DFT results

Formula	Space group	Case	Functional	Remark	Surface energy σ [J m-2]	observed
face-centered cubic Au	-	(110) surface, film 10.1 angstroms in thickness	r2SCAN+SOC	doubtful: it includes the strain energy of another functional's geometry	1.13	Au (fcc, Fm-3m): mean surface energy = 1.4 J/m² (solid surface tension)
ZrVC2	R-3m	(11-20) surface, 6.2 Å film	DFT (LDA)	doubtful: it includes the strain energy of another functional's geometry	3.19	-
C1 La1 Lu1 O1	#160	(11-20) surface, film 7.1 angstroms in thickness	DFT (r2SCAN)	doubtful: it includes the strain energy of another functional's geometry	1.35	-
C1 N2 V3	#164	(10-10) surface, film 5.1 angstroms in thickness	PET-OMat-S (machine-learned potential)	-	2.08	-
PdSb2	Pa-3	(001) surface, 6.6 Å film	SevenNet-0 (machine-learned potential)	-	0.34	-
Cu1 N2 P1	#122	(110) surface, film 7.7 angstroms in thickness	DFT (LDA)	-	1.97	-
Al1 As2 In2 Sb1	#44	(010) surface, film 6.4 angstroms in thickness	DFT (r2SCAN)	-	0.64	-
Al3 Co1 Ir1 Pt1	#99	(110) surface, film 8.1 angstroms in thickness	DFT-PBEsol	-	2.12	-
NiAs-type PtSb	#194	(11-20) surface, film 6.3 angstroms in thickness	SevenNet-0 (machine-learned potential)	-	0.66	-
BeZnO2	I-42d	(110) surface, 4.5 Å film	PET-MAD-S 1.6 (machine-learned potential)	-	1.32	-
Al3 Nb1 Pt2	#26	(110) surface, film 7.4 angstroms in thickness	DFT-PBE	-	1.41	-
TaNbC2	P-6m2	(11-20) surface, 5.5 Å film	PET-OMat-S (machine-learned potential)	-	1.86	-